| Compound | Symmetry | Case | Functional | Remark | Result |
|---|---|---|---|---|---|
| tetragonal WNi4 | I4/m, tetragonal | +2.4% uniaxial strain along [110] | r²SCAN | - | electronic DOS in a window of about ±0.2 eV centered on the Fermi energy 0.848 states/eV per atom; strain energy per atom 4.589 meV/atom; uniaxial normal stress (compression negative) 5.507 GPa |
| gray tin (tin) | - | -0.5% biaxial strain in the (110) plane | mBEEF | - | electronic DOS in a window of about ±0.2 eV centered on the Fermi energy 0.043 states/eV per atom; strain energy per atom 0.775 meV/atom; avg. in-plane stress (+ = tension) -0.485 GPa |
| monoclinic AgGa2Zn5 | C2/m, monoclinic | on the lattice of AgGa2Al5 | r²SCAN | - | electronic DOS in a window of about ±0.2 eV centered on the Fermi energy 0.292 states/eV per atom |
| trigonal CuAsS | P-3m1, trigonal | - | PBEsol | - | electronic DOS in a window of about ±0.2 eV centered on the Fermi energy 0.272 states/eV per atom; VRH shear modulus G 23.71 GPa; E_VRH 64.87 GPa; C11 112.1 GPa; C12 83.00 GPa; C13 43.69 GPa |
| Mn5Os | Cmmm | - | LDA | doubtful: the run may have ended in a false, metastable or unconverged electronic or spin state | electronic DOS in a window of about ±0.2 eV centered on the Fermi energy 1.569 states/eV per atom; maximum site-projected spin moment 0.011 μB |
| InSnO2 | R-3m | - | SOGGA | - | electronic DOS in a window of about ±0.2 eV centered on the Fermi energy 0.127 states/eV per atom |
| LiNi | R-3m | - | MS0 | doubtful: the average over energy may be far from the value at the Fermi level itself, and can even change the other way | electronic DOS in a window of about ±0.2 eV centered on the Fermi energy 0.700 states/eV per atom |
| rhombohedral Mg2RuGa3 | R-3m, rhombohedral | -3% biaxial strain in the (0001) plane, other dimensions held | r2SCAN+D3(BJ)+SOC | - | electronic DOS in a window of about ±0.2 eV centered on the Fermi energy 0.329 states/eV per atom; strain energy per atom 22.91 meV/atom; avg. in-plane stress (+ = tension) -8.254 GPa |